## trigonal Fe2Co3Ga (P-3m1)
r2SCAN results
largest atomic magnetic moment: 3.00 Bohr magnetons
μ_0M_s: 1.70 T
Fermi-level spin polarization magnitude: 65 %
energy by which FM order is favored over the best competing order: 116 meV per magnetic atom

## tetragonal TaRh7 (P4/mmm)
r2SCAN results
remark: the magnetic order is undecided
largest atomic magnetic moment: 0.43 Bohr magnetons
μ_0M_s: 0.10 T
Fermi-level spin polarization magnitude: 2 %
energy by which FM order is favored over the best competing order: -2.4 meV per magnetic atom